DFT results

We ran GGA-PBEsol on the (112̄2) face of Ti₂Mn₃Al [#194] (no spin) and found that its surface formation energy is 2.8 J m-2.

When the (103) face of HfFeGaH [#129] is calculated with GGA-PBEsol, the surface formation energy is 1.8 J m-2.

When the (110) face of Li₂Pb₂S₃ [#12] is calculated with r²SCAN, the surface formation energy is 0.3 J m-2.

We ran GGA-PBEsol on the (101̄2) face of TiTa₂W₂B₄C₃ [#187] and found that its surface formation energy is 3.6 J m-2.

We ran r²SCAN on the (310) surface of CdO [Pm-3m] and found that its surface formation energy is 0.7 J m-2. In the lab, CdO (Fm-3m) shows a mean surface energy of 0.5 J/m² (rough surface enthalpy from heat of dissolution of powder, heat of solution calorimetry).

We ran r²SCAN on the (100) face of spinel magnesium scandium selenide [#227] (another cut) (remark: may be polar) and found that its surface formation energy is 0.7 J m-2.

When the (010) surface of Bi2RuO6 [C2/c] is calculated with r²SCAN (remark: perhaps lowered by a distortion), the surface formation energy is 0.8 J m-2.

We ran r²SCAN on the (001) face of Ba₄Mn₂TaSbO₁₁F [#107] and found that its surface formation energy is 1.1 J m-2.

When the (100) face of PbPdSe [#198] is calculated with r²SCAN, the surface formation energy is 0.6 J m-2.

When the (001) face of Mn₂Fe₃Ge₃ [#63] is calculated with r²SCAN, the surface formation energy is 1.2 J m-2.

When the (10-11) surface of Ir2Si3Te3 [R-3] is calculated with r²SCAN+D4, the surface formation energy is 1.1 J m-2.

When the (111) face of Sr₃Ti₄Si₁₆N₂₈ [#215] is calculated with r²SCAN, the surface formation energy is 1.7 J m-2.

When the (103) face of ordered Na₀.₈Li₀.₂H [#71] is calculated with r²SCAN, the surface formation energy is 0.3 J m-2.

We ran r²SCAN+rVV10 on the (101̄0) face of HgAs₂O₆ [#162] and found that its surface formation energy is 1.0 J m-2.

When the (112) surface of LiPd2Al [I4/mmm] is calculated with r²SCAN, the surface formation energy is 1.3 J m-2.

When the (201) face of ordered BeTe₀.₇₅Se₀.₂₅ [#115] is calculated with r²SCAN (remark: may be polar), the surface formation energy is 0.6 J m-2.

We ran r²SCAN+rVV10 on the (310) face of Hg₂CdSeS₂ [#36] (remark: perhaps lowered by a distortion) and found that its surface formation energy is 0.4 J m-2.

We ran r²SCAN on the (101) surface of CaB2O4 [P21] and found that its surface formation energy is 1.0 J m-2.

When the (102) face of V₃CoNi₂Si₃ [#38] is calculated with r²SCAN, the surface formation energy is 2.3 J m-2.

We ran r²SCAN on the (103) face of MnFeCo₂Al₄ [#44] and found that its surface formation energy is 2.1 J m-2.

When the (11-20) surface of Mg2Fe3SbO9 [P63/mcm] is calculated with r²SCAN+U, the surface formation energy is 1.4 J m-2.

When the (100) surface of Y2CuTe4 [Fd-3m] (another cut) is calculated with r²SCAN, the surface formation energy is 0.4 J m-2.

When the (011̄8) face of ZnInSbTe [#160] is calculated with r²SCAN+rVV10, the surface formation energy is 0.5 J m-2.

When the (130) face of CuNi₃O₆ [#65] is calculated with r²SCAN, the surface formation energy is 1.7 J m-2.

We ran r²SCAN+rVV10 on the (110) face of Pd₂CdPb [#225] and found that its surface formation energy is 1.0 J m-2.

We ran r²SCAN on the (101̄0) face of FeRu [#194] and found that its surface formation energy is 2.3 J m-2.

When the (121) face of SrZrO₃ (strontium zirconium oxide) [#74] is calculated with r²SCAN, the surface formation energy is 1.3 J m-2.

We ran r²SCAN on the (112̄1) face of Ca₃Si₄ [#176] (remark: may be polar) and found that its surface formation energy is 0.9 J m-2.

We ran GGA-PBEsol on the (201) face of Cu₂AuSn [#59] and found that its surface formation energy is 0.8 J m-2.

When the (0001) face of MoRu₃ [#194] is calculated with r²SCAN, the surface formation energy is 2.5 J m-2.

We ran r²SCAN on the (111) surface of Na2NiSiO4 [P2/m] and found that its surface formation energy is 0.3 J m-2.

When the (103) surface of MnCoAl2 [P4/mmm] is calculated with r²SCAN, the surface formation energy is 2.0 J m-2.